First-principles data

HSE06 gives a K interstitial (Kᵢ) in cubic ceria (with the pure elements as reservoirs) (remark: a lower state may be missing; not checked against measurements) a formation energy (EF = Eg/2) of 1.98 eV, a q minimizing the formation energy E_f(q) at EF = Eg/2 above the VBM of 1 e, a defect formation energy at the valence band maximum (q = +1) of 0.17 eV and a defect formation energy at the valence band maximum (q = 0) of 3.11 eV.
rev-vdW-DF2 predicts that the band of the Al-O stretch of OH bonded to Al and Hf (mixed with the rock of CH2 bonded to Al and C; one mode per cell) at the reacting site after the step O-H* + AlEt3 → O-AlEt2* + C2H6 on hydroxyl-terminated monoclinic HfO₂(-111) with 2.3 terminal and 2.3 bridged OH per nm² (1.3 nm² cell) (remark: the product may have lower forms) has a d_avg of the bonds involved in the stretching mode of 1.863 Å.
PBEsol predicts that the band of the antisymmetric N-C stretch of CH3 bonded to N (the higher in wavenumber of 2 such; one mode per cell) at the reacting site after the step SiMe2(NMe2)2 → SiMe2(NMe2)* + NMe2* on clean alpha-Al₂O₃ (0001) (1.4 nm² cell) (remark: not checked against measurements; other bonds also changed, which the equation doesn't show; the product may have lower forms) has an infrared intensity per cell for polarization perpendicular to the surface of 0.1 km/mol.
rev-vdW-DF2 predicts that the H₂O + Cl → HCl + OH reaction with all species adsorbed on Al/Ru-terminated RuAl(110) (remark: this method missed its lab check) has a barrier height from the separately adsorbed reactants of 0.94 eV.
transition-state theory on RPBE with r2SCAN+rVV10's prefactor gives Nb_1 on Cu(111) (remark: the same calculation in r2SCAN+rVV10 missed its lab check on barriers; only a scale, as the barrier is under 3 kT) a single-path hopping rate in the most favourable direction at 25 °C of 8.3e+11 s⁻¹, a single-path hopping rate in the most favourable direction at 100 °C of 9.2e+11 s⁻¹, a single-path hopping rate in the most favourable direction at 250 °C of 1e+12 s⁻¹ and a single-path hopping rate in the most favourable direction at 400 °C of 1.1e+12 s⁻¹.
rev-vdW-DF2 gives an ordered monolayer of the phosphonic acid C10H6F17O3P (R-PO(OH)2 → RPO3H* + H*, R = 1H,1H,2H,2H-perfluorodecyl, H* on a surface anion) on bare rutile GeO2(110) (remark: this kind of calculation missed its lab check; sensitive to the slab's thickness; at one density or more, a proton has passed between the heads, so the equation gives their average form; at one density or more, protons moved, so the layer isn't quite the equation's product) a packing density with the lowest energy per molecule among 2.24, 2.8 and 3.74 of 2.24 molecules/nm².
r2SCAN on r2SCAN+rVV10 geometries predicts that the reaction Ge-Se + HCl → Ge-Cl + H-Se of one molecule with one Ge-Se bond in glassy GeSe₂ (at one 2.44 Å bond picked for a low transition state, with the attacked Ge bonded to 2 Se, and the leaving Se to 2 Ge at an angle of 94° to the bond) (remark: barely checked against measurements; a learned potential made the glass; probably about 0.2 eV too low, to judge by coupled cluster on molecules; the attacked bond doesn't fully break) has an ETS (vs. free gas + empty glass) of 0.62 eV and an activation energy relative to the molecule's lowest-energy state next to the bond of 0.52 eV.
PBEsol on rescaled r2SCAN geometries predicts that cleavage through a sheet of Ta on Ru sites in the (0001) plane of Ru (space group P63/mmc) (7.9 Ta per nm² or 1 per 2 primitive cells of the plane, neutral cell, cut between atomic planes 2.13 Å apart) (remark: not checked against measurements) has an energy per unit cross-sectional area to cleave into two relaxed surfaces of 5.90 J m⁻².
PBEsol on r2SCAN+rVV10 geometries predicts that Ruddlesden-Popper Sr5Ti4O13 with 2 Sn for Ti in 2 formula units (lowest arrangement found, stress-free, space group Aea2, the ideal Ruddlesden-Popper cell's axes a ≤ b) (remark: not checked against measurements; its symmetry isn't settled) has a site-averaged aa component of the Sr Born effective charge tensor of 2.46 e, a ⟨Z*bb⟩ of Sr of 2.46 e, an average Born effective charge of Sr along the c axis of 2.67 e, a site-averaged aa component of the Ti Born effective charge tensor of 7.06 e, a ⟨Z*bb⟩ of Ti of 7.06 e and an average Born effective charge of Ti along the c axis of 5.83 e.
rev-vdW-DF2 predicts that the reaction Ni(CH₂CHCH)* → Ni* + CH₂CHCH* on Al-terminated Ni₂Al₃(10-11) (remark: this method missed its lab check) has an Ea from the adsorbed reactant of 0.52 eV.
DD-PBE0 on HSE06 geometries gives Ge on Si's site next to vanadium (V, which isn't a vacancy) on Si's site in 4H-SiC (space group P63mc) (4H polytype, charge 0, spin 1/2, on the hexagonal site of Si and the quasi-cubic site of Si, about Cs symmetry, nucleus: Si with 4 C at 1.86 to 1.89 Å, 3.09 Å from the atom with the most spin, mean of 2 alike) (remark: the isotropic part lacks core polarization) a Si-29 contact hyperfine constant of -26.0 MHz and a ²⁹Si anisotropic hyperfine parameter b (with A∥ = a + 2b) of -1.48 MHz.
LAK + Landauer transport predicts that Ni substituting for Cu at the Σ5 (310)[001] symmetric tilt grain boundary in θ-CuAl2 (2.2 solute atoms per nm²) (remark: the same calculation in r2SCAN missed its lab check on pure metals' clean boundaries; may include another fault beside the boundary; may not be converged) has a solute-induced increase in specific grain boundary resistance of 0.025 fΩ m², a specific resistance (resistance × area) of 0.549 fΩ m², a mean probability of electron backscattering at the interface of 33.3 % and a Landauer conductance divided by cross-sectional area of 0.6063 ×10¹⁵ S/m².
binary-encounter-Bethe (BEB) theory on G0W0 levels//ωB97X-D3(BJ) gives gaseous CHFI2 (name: fluorodiiodomethane) (remark: this method missed its lab check) a peak electron-impact TICS of 13.7 Å².
rev-vdW-DF2 gives the reaction SiCl2I* → SiCl2* + I* on Ni/Si-terminated NiSi(010) (axes b < a < c) (remark: not checked against measurements) a reaction energy E_rxn, non-interacting separate adsorbates of -0.80 eV.
PBEsol ΔSCF on HSE06 geometries gives a Ge atom (bonded to 3 Si at 2.40 to 2.49 Å; 2.1 Å from the defect's centre; 7.8 Å into the Si0.5Ge0.5 from the other interface) at a Si vacancy (charge -1; spin moment 1 μB; 7.7 Å into the Si0.5Ge0.5 from the interface) in a stack of coherent epitaxial Si₀.₅Ge₀.₅ film on Si(001) (remark: atoms' shifts narrowly missed their lab check; one small model of the interface; the mean of any spin-split line) a ΔBE (Ge 2p, same atom, with defect minus without) of -0.74 eV.
CCSD(T)//ωB97X-D3(BJ) predicts that the HfCl₂(NSi₂H₆) + Cl⁺ + 2e⁻ channel in the electron ionization of gas-phase HfCl₃(NSi₂H₆) (remark: not checked against measurements) has a thermochemical reaction threshold ΔE(0 K) of 18.17 eV.
transition-state theory on HSE06-D3(BJ)//r2SCAN+rVV10 with a CCSD(T) cluster correction predicts that the etch step (*O)3SiF + HCl(g) + NH3(g) → (*O)2SiClF + *OH + NH3(g) (HCl breaking the Si-O back bond, with NH3 as the proton's relay) on amorphous SiO₂ with a surface OH density of 4.1 nm⁻² (at the Si that starts bonded to F at 1.58, O at 1.60, O at 1.61 and O at 1.63 Å, whose 1.63 Å bond breaks, 1.45 nm² cell) (remark: r2SCAN+rVV10 missed its lab check on barriers; a higher saddle may lie on the way; a proton is already shared or passed in the adsorbed state; one patch of a glass that a learned potential made; one site of one small amorphous model; the reference surface relaxed to a lower form; the saddle covers only a later part of the step; the surface is metastable, as it has a lower form) has a common logarithm of the rate coefficient in s⁻¹ for crossing the barrier from the adsorbed state at 25 °C of -12.7, a common logarithm of the rate coefficient in s⁻¹ for crossing the barrier from the adsorbed state at 250 °C of -1.9 and a common logarithm of the rate coefficient in s⁻¹ for crossing the barrier from the adsorbed state at 600 °C of 4.0.
DD-r2SCAN + one-dimensional multiphonon theory with HSE06 coupling gives Pd replacing In (Pd_In) in zinc-blende indium phosphide (space group F-43m) (net spin 3 μB at charge 0 and 2 μB at charge -1) (remark: the spin is unsure; from an extrapolated curve; other routes probably dominate; such values missed their lab check badly, and real capture can be far faster) a direct NMP electron capture cross section, 300 K, charge state 0 of 4e-23 cm².
HSE06//r2SCAN+rVV10 predicts that the removal of one surface atom as LaCl3(g) on hexagonal La₂O₃(0001) + 7.5 HCl/nm² (adsorbed on the bare surface) (1.20 nm² cell) (remark: not checked against measurements; a rebuilt layer, which a real surface needn't reach; an upper bound) has an energy required for removal at the least strongly held site found, any ligands being taken from the surface of 5.70 eV.
r2SCAN-D4//ωB97X-D3(BJ) gives the abstraction reaction Ga(C₂H₅)₃ + CF₃ → Ga(CH₃CH)(C₂H₅)₂ + CHF₃ in the gas phase (remark: the same calculation in ωB97M-V missed its lab check on activation energies) a 298 K activation enthalpy for the doublet channel measured from the separated-reactant asymptote of 1.2 kJ mol⁻¹.
G0W0@ωB97X-D3(BJ)//ωB97X-D3(BJ) predicts that gaseous TeMe(NEt2) (name: (diethylamido)(methyl)tellurium) has a binding energy of occupied level 1, counted from the highest, with levels of like energy grouped of 7.7 eV.
RPBE//rev-vdW-DF2 predicts that CH3 adsorbed on Ni-terminated δ-Ni2Si(100) (axes b < a < c) precovered with 7.6 CH3 per nm² (1.05 nm² cell) (remark: the same calculation in rev-vdW-DF2 missed its lab check on clean surfaces; the layer rearranges into a higher form than its reference, and a lower one may exist; the search may have missed a lower arrangement of the layer) has an adsorption energy ΔE_ads (exothermic negative) of -0.04 eV and an adsorption energy difference from the bare surface (positive if weaker) of 1.60 eV.
optB88-vdW//rev-vdW-DF2 gives the reaction MoO2Br2* + Si* → MoO2Br* + SiBr* on Mo/Si-terminated tetragonal MoSi2(110) (remark: this method puts whole depositions too far uphill) a reaction energy E_rxn, non-interacting separate adsorbates of 0.51 eV.
HSE06 predicts that Al on C's site next to Mg on C's site in C (space group Fd-3m) (charge 0, spin 1/2, about Cs symmetry, nucleus: C with 4 C at 1.53 to 1.55 Å, 2.43 Å from the atom with the most spin, mean of 4 alike) has a ¹³C Fermi contact term a of 10.9 MHz, an axial component b of the carbon-13 hyperfine tensor (A∥ = a + 2b) of 3.11 MHz, a spin density integrated over the atom's Voronoi cell of 0.021 electrons, a Ns↑ − Ns↓ in the atom's PAW sphere of 0.002 electrons and a l = 1 component of the spin population in the atom's PAW sphere of 0.015 electrons.
RPBE on rescaled r2SCAN geometries gives a S interstitial (Sᵢ) in IrSi (iridium monosilicide) (space group Pnma) (most stable site, S next to 1 Si and 3 Ir, host Si displaced off the lattice sites, S taken from S2 gas) (remark: not checked against measurements) an energy of solution ΔE_sol (ZPE not included) of 2.42 eV and an energy of solution corrected for zero-point vibrations using r2SCAN frequencies of 2.49 eV.
optB88-vdW//rev-vdW-DF2 gives the reaction CoCp(CO)2* → Co(CO)2* + (Cp)* on Si-terminated CoSi2(111) precovered with 5.4 CH3 per nm² (1.49 nm² cell) (remark: the same calculation in rev-vdW-DF2 missed its lab check on clean surfaces' barriers; the surface itself rearranges; DFT didn't follow the whole path; the clean surface's value is doubtful) a ΔΔE_TS (covered − clean, each vs. gas phase) of -0.53 eV.
r2SCAN gives MgZnO₂:Ta (space group Pmc2₁) with Ta substituting 6.25% of Mg, [Ta_Mg] = 1.3×10²¹ cm⁻³ (ordered alloy, periodic array of neutral dopants, at the undoped r2SCAN lattice, site symmetry 1, no spin-orbit coupling) (remark: not checked against measurements; another form is close in energy, and other methods may prefer it; the conduction band edge is ill-defined) an energy shift on doping of the lowest component of the split conduction band minimum of -0.837 eV, a spectral weight of the lowest CBM-derived level of 47 %, an energy of the second-lowest split conduction-band-edge level in the doped crystal relative to the undoped edge of 0.535 eV and a spectral weight of the second-lowest level formed by splitting of the conduction band edge Ec of 47 %.
HSE06 predicts that an O vacancy near the interface of amorphous SiO2 on β-Ga2O3(-201) (1.0 Å into the β-Ga2O3 from interface 1, at a site bonded to 3 Ga, Fermi level at the VBM of β-Ga2O3, against O2 molecules) (remark: one site in one model; not checked against measurements) has a defect formation energy in charge state +2 of -0.66 eV, a defect formation energy in charge state +1 of 1.97 eV and a defect formation energy in charge state 0 of 4.24 eV.
HSE06-D3(BJ)//r2SCAN+rVV10 gives the reaction C3H8(g) → CH(CH3)2* + H* (dissociative adsorption; CH(CH3)2 goes to the Al adatom and H to the N rest atom) at an adatom and the nearest rest atom (bare Al and bare N) on clean AlN(000-1)-(2×2) with Al adatoms (1.00 nm² cell) (remark: not checked against measurements) a precursor-state adsorption energy before reaction (negative = bound) of -0.78 eV and a reaction energy ΔE, separated reactants → product of -2.50 eV.
PBEsol on HSE06 geometries gives a Zr–Zr defect pair (Zr_Y–Zr_Y) in C-type yttrium oxide (charge -1, spin 1/2, on the Y site with 6 O at a mean 2.28 Å and the Y site with 6 O at a mean 2.28 Å, about C1 symmetry, nucleus: O with 1 Zr at 2.16 Å and 3 Y at 2.25 to 2.32 Å, 2.16 Å from the atom with the most spin) an isotropic ¹⁷O hyperfine constant A_iso of -5.64 MHz, an anisotropic part b of the ¹⁷O hyperfine interaction (A∥ = a_iso + 2b) of -3.10 MHz, a ¹⁷O CQ of -0.73 MHz and a spin density integrated over the atom's Voronoi cell of 0.053 electrons.
r2SCAN with a full core hole gives an O atom (neighbours Ga at 1.84 Å (which has 4 O), Ga at 1.86 Å (4 O), Zn at 1.98 Å (4 O)) in amorphous oxide of Ga and Zn in the atomic ratio 1:1 (defect-free, quenched sample 7, 1 eV broadening, energy scale calibrated to ZnO's measured peak) (remark: such values missed their lab check; a learned potential made the glass) an E_onset (O K-edge, σ = 0.25 Mb) of 532.89 eV, an intensity-weighted mean energy of the O K-edge absorption (528–548 eV) of 538.70 eV, an O K-edge XAS peak position (1st of 2 peaks) of 534.6 eV and an O K-edge XAS peak position (peak 2 of 2) of 536.8 eV.
PBEsol on r2SCAN geometries gives La impurity in Ta₄N₅ (space group I4/m) (rich limits set by the pure elements or spontaneous vacancies, ignoring other compounds) (remark: not checked against measurements; this route is in doubt) an activation energy for interstitial diffusion at equilibrium under Ta-rich conditions, referenced to the most stable site of 5.37 eV and an activation energy for interstitial diffusion at equilibrium under N-rich conditions, referenced to the most stable site of 7.94 eV.